Crystal; Symmetry; Case; Theory; Remark; Smallest-magnitude principal value of the ¹H hyperfine tensor [MHz]; Middle principal ¹H HFC value by magnitude [MHz]; Strongest principal component of the ¹H hyperfine interaction [MHz]
wurtzite AlN; P63mc; Ga on Al's site next to interstitial H, charge 0, spin 1/2, about Cs symmetry, nucleus: H with 3 Al at 1.97 Å and 3 N at 2.11 to 2.12 Å, part of the defect and with the most spin; HSE; this charge is never the stable one; 1163; 1163; 1164